When the reaction Ga-O + NH3 → Ga-NH2 + H-O of one molecule with one Ga-O bond in InGaZnO4 glass (at one 1.85 Å bond picked for a low product, with the attacked Ga bonded to 5 O, and the leaving O to 1 Ga and 2 In at angles of 97° and 150° to the bond, in the product) is calculated with r2SCAN+rVV10 (remark: a learned potential made the glass; other bonds change too; the attacked bond doesn't fully break), the attacked-Ga Bader charge is 1.93 e, the QTAIM charge of the leaving O atom is -1.30 e, the Bader charge on the N atom of the molecule is -1.42 e and the q_Bader(transferred H) is 0.60 e.